| compound | symmetry | functional | volume [Å³/atom] |
|---|---|---|---|
| Ge5SiSn2 | No. 160 | PBEsol | 25.2 |